{"formula": "Cr₂PBr₂I", "sg": "Pmm2, orthorhombic", "case": "sheared by +3% between the [100] and [001] axes", "xc": "LDA", "magnetic moment [μ_B/atom]": 1.00}
{"formula": "FeYAsS", "sg": "P4/nmm", "case": "spins alternating (110) planes", "xc": "PW91", "magnetic moment [μ_B/atom]": 0.00}